Simulation summary

AgCd$_{2}$Cu$_{3}$Ge$_{2}$S$_{2}$Te$_{6}$ (No. 1) was studied in DFT-HSE06, where its energy relative to the composition-weighted average of Cu$_{2}$CdGeSTe$_{3}$ and Ag$_{2}$CdGeSTe$_{3}$ in their Cm forms equals 4.149 meV per atom.